Computed values

When the reaction MoO2Br* + H2 → MoHO2* + HBr on amorphous MoO3 with 4.1 OH·nm⁻² representing the native oxide on molybdenum, following the surface reaction O-H* + MoO2Br2 → O-MoO2Br* + HBr (lateral cell area: 1.46 nm²) is calculated with ωB97M-V//r2SCAN+rVV10 (remark: not checked against measurements; one patch of a glass that a learned potential made; the precursor's own reaction is doubtful), the E_TS relative to the separated reactants is 1.28 eV, the reaction energy before product desorption, relative to the separated reactants is 0.81 eV, the E(separated products) − E(separated reactants) is 1.13 eV, the energy of the separated products relative to the separated reactants, with surface annealing is 0.96 eV and the desorption energy E_des of the gas-phase product is 0.32 eV.
When the reaction MoO2Cl2 → MoOCl2* + O* at a full inhibitor layer of aniline (bound by aniline → C6H6N* + H*; 2.7 per nm²), less one molecule per cell, on bare NiSi(010), in the setting Pnma, whose b is the shortest axis (1.13 nm² cell, gas at 10 Pa) is calculated with transition-state theory on rev-vdW-DF2//r2SCAN+rVV10 (remark: not checked against measurements; the product can fall back, so it assumes a further step that takes 1 s; the slab has a lower form; with estimated vibrations), the base-10 logarithm of the per-site net rate in s⁻¹ at 250 °C, assuming no competing reactions is -4.6, the base-10 logarithm of the per-site net rate in s⁻¹ at 400 °C, assuming no competing reactions is -3.6 and the base-10 logarithm of the per-site net rate in s⁻¹ at 550 °C, assuming no competing reactions is -3.4.
We ran r2SCAN+rVV10 on the reaction C6H6N* + H2O → aniline + OH* at a full inhibitor layer of aniline (bound by aniline + OH* → C6H6N* + H2O; 3.8 per nm²) on non-crystalline RuO2 skin on Ru(0001) carrying 3.8 OH groups per nm² (native oxide of ruthenium, modelled) (lateral cell area: 1.57 nm²) (remark: this method missed its lab check on layers' densities and losses; one patch of a glass that a learned potential made) and found that its reaction energy before product desorption, relative to the separated reactants is -0.17 eV and its E(separated products) − E(separated reactants) is 0.74 eV.
When tetrakis(dimethylamido)hafnium adsorbed on a full inhibitor layer of (dimethylamino)trimethylsilane (bound by SiMe3(NMe2) + H* → SiC3H9* + C2H7N; 3.3 per nm²) on Si0.5Ge0.5(100) carrying OH on the Si and H on the Ge of each dimer, alternately on either side of the row (10 Pa gas pressure, 1.22 nm² cell) is calculated with transition-state theory on r2SCAN+rVV10 (remark: not checked against measurements; one random arrangement of the alloy; with estimated vibrations), the log10(equilibrium coverage) of the molecularly adsorbed species at 250 °C, as a fraction of sites and with reactions neglected is -10.1.
We ran transition-state theory on r2SCAN+rVV10 on the reaction [C6H6N]* + GaCl3 → Cl* + [C6H6N]GaCl2 at a full inhibitor layer of aniline (bound by aniline + OH* → C6H6N* + H2O; 4.5 per nm²), less one molecule per cell, on a-Al2O3 with an OH site density of 7.2 sites/nm² (10 Pa gas pressure, 1.11 nm² cell) (remark: not checked against measurements; from a constrained structure, not a true saddle; one patch of a glass that a learned potential made; the slab has a lower form; with estimated vibrations) and found that its base-10 logarithm of the per-site net rate in s⁻¹ at 150 °C, assuming no competing reactions is 1.2, its base-10 logarithm of the per-site net rate in s⁻¹ at 250 °C, assuming no competing reactions is 1.9 and its base-10 logarithm of the per-site net rate in s⁻¹ at 350 °C, assuming no competing reactions is 1.4.
We ran rev-vdW-DF2//r2SCAN+rVV10 on the reaction N-H* + Ru(EtCp)2 → N-Ru(EtCp)* + EtCpH (Ru(EtCp)2 = bis(ethylcyclopentadienyl)ruthenium) on monoclinic HfO2(001) (aminated, bridging NH2: 3.8 nm⁻², bridging OH: 3.8 nm⁻²) (lateral cell area: 1.06 nm²) (remark: r2SCAN+rVV10 missed its lab check on barriers; crowded by its periodic images; the slab has a lower form) and found that its activation energy E_a referenced to the adsorbed state is 2.56 eV.
When MoCl5 adsorbed on a full inhibitor layer of benzoic acid (bound by PhCOOH → C7H5O2* + ½ H2; 2.0 per nm²), less one molecule per cell, on clean W(110) (lateral cell area: 1.48 nm²) is calculated with rev-vdW-DF2//r2SCAN+rVV10 (remark: not checked against measurements), the molecular adsorption energy (negative if bound) is -6.26 eV.
When the reaction O-H* + HfCp2Me2 → O-Hf(C5H5)2Me* + CH4 (HfCp2Me2 = bis(cyclopentadienyl)dimethylhafnium) on wz-CoO(0001) with 5.7 bridging OH nm⁻², as a model of the native oxide on cobalt (10 Pa gas pressure, 1.40 nm² cell) is calculated with transition-state theory on r2SCAN+rVV10 (remark: not checked against measurements), the Arrhenius activation energy of the gaseous product's desorption step, 250 °C is 0.28 eV, the log10 of the pre-exponential factor for product desorption in s⁻¹ at 250 °C is 14.3 and the common logarithm of k_des in s⁻¹ for the volatile product at 250 °C is 11.7.
We ran transition-state theory on rev-vdW-DF2//r2SCAN+rVV10 on the reaction Cu(dmap)2 → Cu(dmap)* + dmap* (Cu(dmap)2 = bis(1-dimethylamino-2-propoxo)copper) at a full inhibitor layer of aniline (bound by aniline → C6H6N* + ½ H2; 4.5 per nm²) on bare TiN(100) (1.78 nm² cell, gas at 10 Pa) (remark: not checked against measurements; a surface atom is drawn up, over an unknown barrier; from a constrained structure, not a true saddle; its electronic state is in doubt; with estimated vibrations) and found that its Arrhenius activation energy referenced to the adsorbed state at 250 °C is 4.84 eV and its decadic logarithm of the rate coefficient in s⁻¹ for reaction out of the adsorbed state at 250 °C is -34.2.
When the reaction O-H* + Mo(PhEt)2 → O-Mo(PhEt)(PhEt·H)* (Mo(PhEt)2 = bis(ethylbenzene)molybdenum) on β-Si3N4(0001) surface with OH and NH densities of 6.0 and 6.0 nm⁻², respectively (lateral cell area: 1.50 nm²) is calculated with r2SCAN+rVV10 (remark: this method missed its lab check on barriers; a lower path may exist; the slab has a lower form), the activation energy E_a referenced to the adsorbed state is 1.54 eV and the E_TS relative to the separated reactants is 0.61 eV.
We ran transition-state theory on rev-vdW-DF2//r2SCAN+rVV10 on the reaction N-H* + Si(nPr)(OMe)3 → N-Si(nPr)(OMe)2* + MeOH (Si(nPr)(OMe)3 = trimethoxy(propyl)silane) on AlN(0001) with 75% of the surface Al atoms bearing NH2 and 25% bearing NH3 (10 Pa gas pressure, 1.00 nm² cell) (remark: this method missed its lab check on sticking probabilities; a higher saddle may lie on the way; an unconfirmed saddle; from a constrained structure, not a true saddle; the polar slab has an unscreened field) and found that its base-10 logarithm of the per-site net rate in s⁻¹ at 150 °C, assuming no competing reactions is -21.2, its base-10 logarithm of the per-site net rate in s⁻¹ at 250 °C, assuming no competing reactions is -18.2, its base-10 logarithm of the per-site net rate in s⁻¹ at 350 °C, assuming no competing reactions is -16.1 and its base-10 logarithm of the per-site net rate in s⁻¹ at 450 °C, assuming no competing reactions is -14.6.
We ran rev-vdW-DF2//r2SCAN+rVV10 on the reaction C4H10O3P* + H2O → BuPO3H2 + OH* at a full inhibitor layer of butylphosphonic acid (bound by BuPO3H2 → PC4H10O3* + ½ H2; 5.4 per nm²) on clean Co(0001) (lateral cell area: 1.47 nm²) (remark: r2SCAN+rVV10 missed its lab check on layers' densities and losses; a structure isn't fully relaxed) and found that its reaction energy before product desorption, relative to the separated reactants is 0.45 eV, its E(separated products) − E(separated reactants) is 1.32 eV and its desorption energy E_des of the gas-phase product is 0.87 eV.
When the reaction [C6H6N]* + Ru(tmm)(CO)3 → [C6H6N]Ru(tmm)(CO)2* + CO (Ru(tmm)(CO)3 = tricarbonyl(trimethylenemethane)ruthenium) at a full inhibitor layer of aniline (bound by aniline → C6H6N* + H*; 3.6 per nm²), less one molecule per cell, on clean (111) face of CoSi2 exposing a Si-Co-Si triple layer (10 Pa gas pressure, 1.10 nm² cell) is calculated with transition-state theory on rev-vdW-DF2//r2SCAN+rVV10 (remark: not checked against measurements; a lower path may exist; from a constrained structure, not a true saddle; with estimated vibrations), the base-10 logarithm of the per-site net rate in s⁻¹ at 150 °C, assuming no competing reactions is -24.4, the base-10 logarithm of the per-site net rate in s⁻¹ at 250 °C, assuming no competing reactions is -20.3 and the base-10 logarithm of the per-site net rate in s⁻¹ at 350 °C, assuming no competing reactions is -17.5.
When the reaction [C4H7O2]* + HfCl4 → Cl* + [C4H7O2]HfCl3* at a full inhibitor layer of butanoic acid (bound by nPrCOOH → C4H7O2* + ½ H2; 6.1 per nm²) on clean Cu(111) (10 Pa gas pressure, 1.48 nm² cell) is calculated with transition-state theory on optB88-vdW//r2SCAN+rVV10 (remark: not checked against measurements; from a constrained structure, not a true saddle; the product can fall back, so it assumes a further step that takes 1 s; the top may be a constrained point on the way into the layer; with estimated vibrations), the base-10 logarithm of the per-site net rate in s⁻¹ at 150 °C, assuming no competing reactions is -16.6, the base-10 logarithm of the per-site net rate in s⁻¹ at 250 °C, assuming no competing reactions is -15.5 and the base-10 logarithm of the per-site net rate in s⁻¹ at 350 °C, assuming no competing reactions is -15.1.
We ran ωB97M-V//r2SCAN+rVV10 on the reaction Mo(cht)(CO)3 → Mo(cht)(CO)2* + CO (Mo(cht)(CO)3 = tricarbonyl(cycloheptatriene)molybdenum) on hydroxylated m-ZrO2(-111) with 4.5 bridging OH/nm² (lateral cell area: 1.33 nm²) (remark: not checked against measurements) and found that its reaction energy before product desorption, relative to the separated reactants is -0.50 eV, its E(separated products) − E(separated reactants) is -0.32 eV and its desorption energy E_des of the gas-phase product is 0.17 eV.
When H2 adsorbed on Cu2O(100) with 5.6 bridging OH per nm² (a model of copper's native oxide), carrying the product of O-H* + Ru(dmpd)2 → O-Ru(dmpd)* + Hdmpd (10 Pa gas pressure, 1.43 nm² cell) is calculated with transition-state theory on r2SCAN+rVV10 (remark: not checked against measurements; a bond of the adsorbed molecule is much longer than in the gas; the precursor's own reaction is doubtful; the reference surface relaxed to a lower form), the log10(equilibrium coverage) of the molecularly adsorbed species at 250 °C, as a fraction of sites and with reactions neglected is -9.0.
We ran r2SCAN+rVV10 on trihydrido(trimethylamine)aluminium adsorbed on a-SiO2 with an OH site density of 4.1 sites/nm² (lateral cell area: 1.45 nm²) (remark: one patch of a glass that a learned potential made; the slab has a lower form) and found that its smallest adsorbate–substrate H–H separation is 1.48 Å and its net molecular charge in the adsorbed state (Bader partitioning) is 0.13 e.
When the reaction Ru(PhEt)(Et-chd) → Ru(PhEt)* + Et-chd (Ru(PhEt)(Et-chd) = (1-ethyl-1,4-cyclohexadiene)(ethylbenzene)ruthenium) on a-Si2N2O surface with 1.7 NH2 nm⁻², 3.4 OH nm⁻² and 3.4 NH nm⁻² (lateral cell area: 1.18 nm²) is calculated with r2SCAN+rVV10 (remark: not checked against measurements; its edge-sharing tetrahedra may be unusually reactive; one patch of a glass that a learned potential made; the slab has a lower form), the E(separated products) − E(separated reactants) is 1.78 eV.
We ran transition-state theory on r2SCAN+rVV10 on (cyclopentadienyl)tris(dimethylamido)hafnium adsorbed on a full inhibitor layer of 1-octanethiol (bound by OctSH → C8H17S* + ½ H2; 5.7 per nm²), less one molecule per cell, on clean Ru(0001) (10 Pa gas pressure, 1.57 nm² cell) (remark: not checked against measurements; the reference layer relaxed to a lower form; with estimated vibrations) and found that its log10(equilibrium coverage) of the molecularly adsorbed species at 250 °C, as a fraction of sites and with reactions neglected is -10.4.
We ran optB88-vdW//r2SCAN+rVV10 on the reaction [C2H3O2]* + Hf(NMe2)4 → NMe2* + [C2H3O2]Hf(NMe2)3* (Hf(NMe2)4 = tetrakis(dimethylamido)hafnium) at a full inhibitor layer of acetic acid (bound by AcOH → C2H3O2* + H*; 3.2 per nm²) on bare C54-TiSi2(001) (1.57 nm² cell) (remark: not checked against measurements; the slab has a lower form) and found that its reaction energy before product desorption, relative to the separated reactants is -0.64 eV.
We ran RPBE//r2SCAN+rVV10 on the reaction Hacac → C5H8O2* (in which its C bonds to the surface's N; Hacac = acetylacetone (enol)) on bare cubic TaN(100), distorted (1.54 nm² cell) (remark: r2SCAN+rVV10 missed its lab check on barriers; a structure isn't fully relaxed; its electronic state is in doubt; the ideal slab's distortion is peculiar to this cell) and found that its activation energy E_a referenced to the adsorbed state is 1.44 eV and its E_TS relative to the separated reactants is 0.29 eV.
We ran transition-state theory on rev-vdW-DF2//r2SCAN+rVV10 on the reaction Ru(acac)2(CO)2 → Ru(acac)(CO)2* + acac* (Ru(acac)2(CO)2 = bis(acetylacetonato)dicarbonylruthenium) on amorphous TiO2 with 4.1 OH per nm² (1.46 nm² cell, gas at 10 Pa) (remark: this method missed its lab check on sticking probabilities; a lower, reacted state exists; one patch of a glass that a learned potential made; the saddle may be that of another motion) and found that its Arrhenius activation energy referenced to the adsorbed state at 250 °C is 0.74 eV, its decadic logarithm of the rate coefficient in s⁻¹ for reaction out of the adsorbed state at 250 °C is 6.1, its base-10 logarithm of the reverse rate coefficient in s⁻¹ at 250 °C is 10.7 and its base-10 logarithm of the per-site forward rate in s⁻¹ at 250 °C, assuming no reverse reaction is -1.1.
When the initial uptake of MoO2Cl2 with no inhibitor on bare NiSi(010), in the setting Pnma, whose b is the shortest axis versus amorphous HfO2 with 6.7 OH per nm² (precursor gas at 10 Pa) is calculated with transition-state theory on rev-vdW-DF2//r2SCAN+rVV10 (no better than guessing on published processes) (remark: this method missed its lab check on sticking probabilities; first steps on ideal surfaces, not a film's selectivity; one patch of a glass that a learned potential made; the slab has a lower form; this approach missed its lab check on selectivity; uptake on NiSi(010) may be too high), the lg of the uptake rate on NiSi(010) relative to that on HfO2, at 250 °C is 0.0, the lg of the uptake rate on NiSi(010) relative to that on HfO2, at 400 °C is 0.1 and the lg of the uptake rate on NiSi(010) relative to that on HfO2, at 550 °C is 0.4.
We ran transition-state theory on rev-vdW-DF2//r2SCAN+rVV10 on the reaction O-[C5H13O2Si]* + MoO2Cl2 → O-MoOCl2(O[C5H13O2Si])* at a full inhibitor layer of trimethoxy(propyl)silane (bound by Si(nPr)(OMe)3 + H* → SiC5H13O2* + CH4O; 2.0 per nm²), less one molecule per cell, on amorphous WO3 surface bearing 4.1 OH groups per square nanometer, a model of the native oxide on W metal (10 Pa gas pressure, 1.46 nm² cell) (remark: not checked against measurements; from a constrained structure, not a true saddle; one patch of a glass that a learned potential made; the product can fall back, so it assumes a further step that takes 1 s; with estimated vibrations) and found that its base-10 logarithm of the per-site net rate in s⁻¹ at 250 °C, assuming no competing reactions is -13.7, its base-10 logarithm of the per-site net rate in s⁻¹ at 400 °C, assuming no competing reactions is -13.8 and its base-10 logarithm of the per-site net rate in s⁻¹ at 550 °C, assuming no competing reactions is -13.8.